[r2SCAN] Hf4Zr3C7 (R-3m), neutral Zr vacancy (site 1 of 2), 42-atom cell: density of electronic states g(E) within roughly 0.4 eV on either side of the Fermi level = 0.261 states/eV per atom
[HSE06+D3(BJ)] sodium platinum iodide Na2PtI6 (R-3, #148), two-dimensional crystal, 2 layers: conduction band minimum below the vacuum level = 4.84 eV
[optB88-vdW] Cs2Rb2AsI (Cm, #8) (remark: doubtful: it includes the strain energy of another functional's geometry): Cs4AsI–Rb4AsI mixing energy (R-3m endmembers as reference) = 5.991 meV per atom
[HSE06] BaLa4 (I4/mmm), neutral Ba-on-La antisite (next to 12 La), 25-atom cell: density of electronic states g(E) within roughly 0.4 eV on either side of the Fermi level = 1.233 states/eV per atom
[LDA] ordered W0.4Mo0.6N (P-6m2, #187), P_{N} (site 1 of 3), 6.67% P: density of electronic states g(E) within roughly 0.4 eV on either side of the Fermi level = 0.491 states/eV per atom
[r2SCAN] yttrium bismuth molybdenum nitride Y3BiMo4N12 (C2, #5): density ρ = 5.651 g/cm³, mean nearest-neighbour (NN) spacing = 1.920 Å, cell length a = 11.03 Å, lattice constant b = 9.418 Å, c = 6.196 Å, angle β between the conventional lattice vectors a and c = 110.3 °
[PBEsol+U] CaZnAs (C2/m), (010) surface, 10.5 Å film: valence band maximum below the vacuum level = 3.52 eV
[r2SCAN+D3(BJ)+SOC] ordered Sc5Sb1.5As1.5 (P-62m, #189), neutral Sc_{Sb}, 32-atom cell, from the pure elements (remark: doubtful: it includes the strain energy of another functional's geometry): E_f = 3.80 eV